Calculated properties

layered LiMoO2 [R-3m, no. 166], (11-20) facet, 5.5 Å thick film
functional: PET-MAD-S 1.6 (machine-learned potential)
surface energy: 1.43 J/m2

SnGe [P63mc]
functional: GFN1-xTB (tight binding)
bulk modulus: 65 GPa

In2GaPAs2 [Imm2, no. 44], (100) facet, 8.4 Å thick film
functional: PW91
electron affinity: 4.06 eV

Al3PAsSb [Imm2, no. 44], (010) facet, 4.1 Å thick film
functional: HSE06
calculated band gap: 2.10 eV